DFT results

| crystal | symmetry | expt. | method | net magnetic moment [μB/atom] |
|---|---|---|---|---|
| LiAg3Np2S6 | C2/m | - | r²SCAN | 0.0 |
| PbCd2CoF8 | P2/m | - | r2SCAN+U | 0.0 |
| AuPuI6 | P-1 | - | r2SCAN+rVV10 | 0.0 |
| MnCrO4 | P21/c | Mn0.5Cr0.5O2 (alloy, orthorhombically distorted rutile, CaCl2 type, Pnnm): saturation moment per atom 0.107 μB | r2SCAN+U | 0.0 |
| MnGaSi | I4/mmm | - | r²SCAN | 0.0 |
| La5Nb2O12 | C2/m | - | r²SCAN | 0.0 |
| RbTi2Cl8 | P-1 | - | r2SCAN+U+rVV10 | 0.1 |
| Cs2MnRhH6 | P-3m1 | - | r²SCAN | 0.1 |